Calculated properties

With an optimally tuned hybrid (PBE-based, with a spin-orbit correction), we obtain for ReRb3N3 (space group P21/c) a calculated excess of the least direct gap over the band gap, by the optimally tuned hybrid of 0.07 eV. With an optimally tuned hybrid (PBE-based, with a spin-orbit correction), we obtain for Ca3GeBr2 (space group Immm) a calculated excess of the least direct gap over the band gap, by the optimally tuned hybrid of 0.00 eV.